With r2SCAN, we obtain for a near-interfacial V_O center in the Al2O3 (amorphous)/β-Ga2O3(-201) stack (6.0 Å from interface 1 on the β-Ga2O3 side, 4-fold Ga-coordinated site) (remark: one site in one model; shallow levels aren't counted) a preferred charge state for Fermi level at VBM (β-Ga2O3) of 2 e and a thermodynamically stable charge state with Fermi level at the conduction band edge of β-Ga2O3 of 0.00 e.